Simulation summary

When heavily bromine-doped SnO2 (P42/mnm) with 1.04% oxygen-site substitution (5.7×10²⁰ cm⁻³) (periodic impurities in the neutral charge state, lattice vectors from r2SCAN before doping, defect point group C2v, SOC off) is calculated with LAK on r2SCAN geometries (remark: not checked against measurements; another form is close in energy, and other methods may prefer it), the Ω_cell × rms electron–dopant matrix element Mkk′ for k and k′ 0.57 Å⁻¹ apart at 1.07 eV from the band edge is 78 eV Å³.
When Mg-Si co-doped h-BN-like GaN (8.33% Mg, 8.33% Si of cation sites), constrained to be planar (on a wurtzite-phase (0001) template at +2% epitaxial strain, single quasirandom Ga40Mg4Si4N48 supercell) is calculated with PBEsol (remark: not checked against measurements), the relative energy (wurtzite film = 0) is 420.0 meV per formula unit.
We ran HSE06 on r2SCAN geometries on amorphous InGaZnO_x (In/Ga/Zn molar ratio 1/1/2) (no defects) (remark: such values missed their lab check, which had only other elements; a learned potential made the glass) and found that its ¹¹⁵In ⟨abs(C_Q)⟩ (mean over 8 quenched cells) is 219 MHz, its average magnitude of the ¹¹⁵In quadrupole coupling constant C_Q, lowest of 8 melt-quenched structures is 210 MHz, its average magnitude of the ¹¹⁵In quadrupole coupling constant C_Q, highest of 8 melt-quenched structures is 237 MHz and its 1σ sample-to-sample spread in the mean absolute ¹¹⁵In quadrupolar coupling constant C_Q across 8 quenched samples is 10 MHz.
When In on Ir's site at the 1/2⟨110⟩ edge dislocation in Ir (space group Fm-3m) (Burgers vector 1/2⟨110⟩, line along ⟨112⟩, glide plane (111), one defect per 9.4 Å of line) is calculated with PBEsol, the nearest-neighbor distance of In in the bulk is 2.75 Å and the Löwdin partial charge of In in bulk material is -0.74 e.
We ran r2SCAN+rVV10 on the reaction As-As + H2 → As-H + H-As of one molecule with one As-As bond in amorphous phase of As2Se3 (at one 2.54 Å bond picked for a low transition state, with the attacked As bonded to 2 Se and 1 As, and the leaving As to 2 Se and 1 As at angles of 84° and 99° to the bond, in the product) (remark: a learned potential made the glass) and found that its internuclear distance r(As–As), attacked atom to leaving atom is 4.00 Å, its As–H attack distance (target atom to the attacking atom of the molecule) is 1.54 Å, its distance between the attacking H of the molecule and the transferred H is 2.06 Å and its As···H distance (leaving atom to transferred atom) is 1.55 Å.
We ran DD-r2SCAN on a H–Si defect pair (H_i–Si_Al) in sapphire (aluminum(III) oxide) (total spin moment of 0 μB in the 0 charge state and 1 μB in the -1 charge state) and found that its (0/−) charge transition level above the VBM is 7.48 eV and its (0/−) charge transition level below the CBM is 2.67 eV.
We ran r2SCAN-D4//ωB97X-D3(BJ) on the reactant complex of the gas-phase ligand exchange W(CH3)2F4 + Al(CH3)3 → W(CH3)3F3 + Al(CH3)2F (singlet) (remark: not checked against measurements) and found that its H_rel (298 K, separated reactants as zero) is -52.8 kJ mol⁻¹.
We ran DD-RSH-CAM on a Nb-on-Ga substitution (Nb_Ga) in gallium(III) antimonide-I and found that its nearest-neighbor Nb-Sb distance (charge state 0) is 2.71 Å, its magnitude of the Nb displacement from its lattice site for defect charge 0 is 0.14 Å, its nearest-neighbor Nb-Ga distance (charge state -1) is 2.83 Å and its magnitude of the Nb displacement from its lattice site for defect charge -1 is 2.48 Å.
When a Cl interstitial (Cl_i) in cubic trimolybdenum silicide (Mo3Si) (space group Pm-3n, cubic) (p(HCl) = p(H2) = 1 bar, assuming no compound formation) is calculated with PBEsol on rescaled r2SCAN geometries (remark: not checked against measurements), the log10 of the chlorine solubility (atoms per host atom) at 100 °C is -114.7, the log10 of the chlorine solubility (atoms per host atom) at 400 °C is -65.8 and the log10 of the chlorine solubility (atoms per host atom) at 800 °C is -43.0.
When a Si–C defect pair (Si_Hf–C_O) in monoclinic hafnium(IV) oxide (O site surrounded by 4 Hf atoms averaging 2.20 Å away, m_tot(q = -1) = 1 μB, m_tot(q = -2) = 0 μB) is calculated with HSE06 (remark: one charge is never the lowest (negative U); such barriers missed their lab check, and real ones can be far lower), the classical barrier to electron trapping by the defect in charge state -1, from configuration-coordinate curves is 0.39 eV and the activation barrier for capture of an electron at charge -1, Marcus model is 0.37 eV.
We ran harmonic transition-state theory on optB88-vdW//rev-vdW-DF2 on the reaction SiH3N(CH3)2* → SiH2N(CH3)2* + H* on Ru/Si-terminated CsCl-type RuSi(110) precovered with 12.3 F per nm² (0.97 nm² cell) (remark: the same calculation in rev-vdW-DF2 missed its lab check on clean surfaces' barriers; the surface itself rearranges; the layer rearranges into a lower form than its reference; an adsorbed state may be short-lived; it may split as it lands; the layer has a lower arrangement that the search missed; counts from the reactant's rearranged layer; may include a further rebuilding of the surface; may be too fast, as any rise to the separated fragments isn't counted) and found that its lg(k_fwd/s⁻¹) at 200 °C is 8.3, its lg(k_fwd/s⁻¹) at 300 °C is 9.2 and its lg(k_fwd/s⁻¹) at 400 °C is 9.8.
When an O atom (neighbours Zn at 2.06 Å (which has 4 O), In at 2.12 Å (5 O), In at 2.17 Å (6 O), In at 2.37 Å (6 O)) in amorphous In-Zn oxide (In:Zn = 2:1) (defect-free, quenched sample 6, 1 eV broadening, energy scale calibrated to ZnO's measured peak) is calculated with LAK with a full core hole on r2SCAN geometries (remark: not checked against measurements; a learned potential made the glass), the O K-edge absorption cross section at the 1st of 4 peaks is 0.92 Mb, the σ_abs at O K-edge peak 2 of 4 is 0.76 Mb, the O K-edge absorption cross section at the 3rd of 4 peaks is 0.42 Mb and the σ_peak (O K-edge, peak 4 of 4) is 0.34 Mb.
We ran r2SCAN+rVV10 on OH adsorbed on AlN(10-10), with one OH on each top Al and one H on each top N (associative (non-dissociative) adsorption at 1.08 nm⁻²) (remark: not checked against measurements; the surface is metastable, as it has a lower form; at best metastable, as a reacted form is lower in r2SCAN+rVV10; a bond of the surface opens) and found that its electronic adsorption energy ΔE_ads, exothermic negative is -0.68 eV.
When a Ti–N defect pair (Ti_In–N_O) in bixbyite diindium trioxide (q = +1, S = 1/2, 6-fold coordinated In site with a mean O–In distance of 2.19 Å, approximate C1 symmetry) is calculated with r2SCAN on HSE06 geometries (remark: this charge is never the stable one), the total net spin on indium atoms is 0.00 electrons, the total net spin on nitrogen atoms is 0.79 electrons, the total net spin on oxygen atoms is 0.24 electrons and the total net spin on titanium atoms is -0.03 electrons.
When Co on the Mo site at the tetragonal MoSi2(110)‖β-Si3N4(0001) coincidence interface (one solute atom per 0.53 nm², with Si3N4 strained 3.1% and 2.8% to fit a 3:1 surface-cell match at 29.9° rotation) is calculated with r2SCAN (remark: not checked against measurements; an idealized interface, with no sites tried inside the Si3N4; the fracture surfaces are metastable), the free surface segregation energy, bulk MoSi2 substitutional site → MoSi2 fracture surface (negative when surface-bound) is -2.39 eV.
When the reaction Al(CH3)3* → Al(CH3)2* + CH3* on Al/Ni-terminated NiAl(110) precovered with 3.0 (EtCp) per nm² (1.64 nm² of surface per periodic cell) is calculated with rev-vdW-DF2 (remark: this method puts whole depositions too far uphill; it may split as it lands), the energy change of the surface reaction, each species adsorbed on its own is 0.65 eV.
When an N atom (in C6H16HfN2O; bonded to 2 C and Hf; N-C 1.44 to 1.45 Å, N-Hf 2.16 Å) of the adsorbed product of the step O-Hf(NEtMe)3* + O → O-HfO(NEtMe)2* + NEtMe (earlier: Hf(NEtMe)4 binds at O-H and loses NEtMe as HNEtMe) on SiO2(101) (α-cristobalite, single SiOH: 4.9 nm⁻²) (surface coverage 0.61 nm⁻²) is calculated with r2SCAN ΔSCF on r2SCAN+rVV10 geometries (remark: not checked against measurements; the product may have lower forms; less sure, as electrons probably drifted into a level that the hole pulls down; about the mean of a spin-split line), the XPS chemical shift of N 1s referenced to N bonded to 2 C and one Hf in TEMAHf vapor is 0.99 eV and the final-state term ΔE_final of the N 1s binding-energy shift from N with 2 C and one Hf as nearest neighbours in Hf(NEtMe)4 vapour is -1.94 eV.
We ran transition-state theory with Eckart tunneling on PW6B95-D3(BJ)//ωB97X-D3(BJ) on the gas-phase abstraction Ti(CH3)Cl3 + H → Ti(CH2)Cl3 + H2 (remark: not checked against measurements) and found that its log₁₀ of the rate coefficient in cm³ molecule⁻¹ s⁻¹ at 100 °C in the high-pressure limit is -13.1, its log₁₀ of the rate coefficient in cm³ molecule⁻¹ s⁻¹ at 200 °C in the high-pressure limit is -12.6, its log₁₀ of the rate coefficient in cm³ molecule⁻¹ s⁻¹ at 300 °C in the high-pressure limit is -12.2 and its log₁₀ of the rate coefficient in cm³ molecule⁻¹ s⁻¹ at 400 °C in the high-pressure limit is -12.0.
We ran r2SCAN ΔSCF on HSE06 geometries on an O atom (bonded to 4 Hf at 2.11 to 2.36 Å; 2.3 Å from the defect's centre; 5.2 Å into the monoclinic HfO2 from the interface) at an O vacancy (charge +1; spin moment 1 μB; 5.9 Å into the monoclinic HfO2 from the interface) in a stack of (001)-oriented monoclinic HfO2 on amorphous SiO2 (remark: atoms' shifts narrowly missed their lab check; one small model of the interface; the mean of any spin-split line) and found that its O 1s XPS chemical shift from the mean line inside the monoclinic HfO2 layer of the defect-free stack is 0.78 eV.
When α-Ga2O3 (R-3c) with H on 1.04% of the O sites (6.5×10²⁰ cm⁻³) (periodic array of neutral dopants, at the undoped r2SCAN lattice, no spin-orbit coupling) is calculated with LAK on r2SCAN geometries (remark: the same calculation in HSE06 missed its lab check), the optical m* for n-type carriers is 0.417 m_0 and the unscreened Drude plasma energy is 1.46 eV.
When a Co interstitial (Co_i) in rhombohedral lead zirconate titanate 50/50 (Pb2ZrTiO6) (space group R3m, rhombohedral) (at the chemical-potential limit giving the lowest formation energy, Δμ(Co) = 0 eV (elemental reference)) is calculated with r2SCAN with HSE06 band edges (remark: a lower state may be missing; not converged with the cell's size; not checked against measurements), the defect formation energy of the +6 charge state for EF at the valence band edge is -5.30 eV.
We ran HSE06-D3(BJ) on r2SCAN+rVV10 geometries on one Cl atom on free-standing graphene with a divacancy whose 4 rim atoms are replaced by N (where the atom lands) and found that its net spin moment is 1 μB.
When the reaction Si-O + HF → Si-F + H-O of one molecule with one Si-O bond in amorphous La2Si2O7 (at one 1.63 Å bond picked for a low transition state, with the attacked Si bonded to 4 O, and the leaving O to 1 Si and 2 La at angles of 94° and 133° to the bond) is calculated with PBE0-D3(BJ) on r2SCAN+rVV10 geometries (remark: a learned potential made the glass; the molecule splits at another bond first; the attacked bond doesn't fully break), the calculated cell bandgap at the Γ point after the reaction is 6.96 eV.
When aqueous-phase HF attack cleaving the W–N linkage of the WO2(OH)-NHWO2OH cluster representing an oxidized tungsten nitride surface (3 extra explicit H2O, [etchant] = 1 M, incoming ligand coordinates to the metal first) is calculated with LC-ωPBE-D3(BJ)/SMD//B3LYP-D4 (remark: this method missed its lab check; the change with temperature is unreliable; the metal has fewer neighbors than in many solids, so may react far more easily than its film; the metal may hold too few waters; ωB97M-V's barriers on metals are below measured ones; forms with a further bridge, which can be much lower, were left out), the base-10 logarithm of the per-bond Eyring rate in s⁻¹ at 80 °C and an etchant concentration of 1 mol L⁻¹ is 11.3.
We ran r2SCAN molecular dynamics on the recoil ejection of O from the surface of initially bare Ru(0001), then modified (added O: 5.3 per nm²) (kick along the outward normal to the O atom, which has 3 O-Ru bonds to the surface and is outermost, 0.76 nm² cell at 0 K, one trajectory after a recoil of 5.67 eV) and found that its net potential-energy increase ΔEp after 6.82 fs is 1.55 eV, its net potential-energy increase ΔEp after 15.82 fs is 3.72 eV, its net potential-energy increase ΔEp after 29.09 fs is 4.61 eV, its net potential-energy increase ΔEp after 43.62 fs is 4.98 eV and its net potential-energy increase ΔEp after 64.62 fs is 5.24 eV.
When one impact of a neutral 25 eV Ne atom on β-phase Si3N4(0001), clean and reconstructed (target at 0 K, bombarded at normal incidence, line of incidence 1.78 Å from N (0.8 Å below the surface) and 0.46 Å from Si (1.9 Å below), depth zero at the highest host atom, negative on the vacuum side) is calculated with r2SCAN molecular dynamics (remark: one trajectory, not a mean), the net potential-energy increase ΔEp after 115.8 fs is 7.30 eV and the net potential-energy increase ΔEp after 157 fs is 6.62 eV.
We ran r2SCAN with half a core hole on the mean spectrum of 8 random O atoms in amorphous InGaZnO_x (In/Ga/Zn molar ratio 2/1/3) (defect-free, melt-quenched sample 3, broadened by 1 eV, energy scale aligned to the experimental peak of ZnO) (remark: not checked against measurements; a learned potential made the glass) and found that its O K-edge absorption cross section at the 1st of 2 peaks is 1.01 Mb and its σ_abs at O K-edge peak 2 of 2 is 0.98 Mb.
We ran RPBE//r2SCAN+rVV10 on the reaction PH2C(CH3)3(g) → PHC(CH3)3* + H* (dissociative adsorption) at two atoms of one trimer (bare As and bare As) on (2×2) reconstruction of clean InAs(111)B (cell cross-section 1.92 nm² parallel to the surface) (remark: not checked against measurements) and found that its precursor-state adsorption energy before reaction (negative = bound) is 0.23 eV and its E(product) − E(separated reactants) is 0.56 eV.
We ran optB88-vdW//rev-vdW-DF2 on the surface reaction MoF6* + Si* → MoF5* + SiF* on tetragonal MoSi2(110) with a mixed Mo/Si surface termination (remark: the same calculation in rev-vdW-DF2 missed its lab check; a lower path, on which other bonds change too, may exist; the barrier may be too low, as DFT didn't follow the whole path) and found that its activation energy relative to the separately adsorbed reactants is 0.75 eV.
We ran harmonic transition-state theory on r2SCAN+rVV10//rev-vdW-DF2 on scission of surface-bound Mo(CH3)F5 into surface-bound MoF5 and CH3 on Mo(111) (remark: the same calculation in rev-vdW-DF2 missed its lab check on barriers; a lower path, on which other bonds change too, may exist; only an estimate, as no saddle converged) and found that its lg(k_fwd/s⁻¹) at 200 °C is -1.4, its lg(k_fwd/s⁻¹) at 300 °C is 1.0, its lg(k_fwd/s⁻¹) at 400 °C is 2.7 and its 300 °C reverse rate constant per site at unit coverages, log10(k/s⁻¹) is -8.3.
We ran r2SCAN+rVV10 on the reaction AlCl3(g) → AlCl2* + Cl* (dissociative adsorption; AlCl2 goes to the N rest atom and Cl to the In adatom) at an adatom and the nearest rest atom (bare In and bare N) on clean InN(000-1)-2×2 with In adatoms (1.30 nm² cell) (remark: the saddle may be that of another motion) and found that its change in activation energy on including ZPE, with the adsorbed state as the initial state is -0.01 eV and its ΔE_ZPE of the TS with respect to the separated reactants is 0.02 eV.
We ran HSE06 on r2SCAN+rVV10 geometries on antipolar orthorhombic (Pbca) ZrO2 with Ba on 3.12% of the cation sites and W on 3.12% of the cation sites (stress-free, one quasi-random Zr30BaWO64 cell) (remark: not checked against measurements) and found that its calculated energy band gap (counting any defect levels) is 3.59 eV.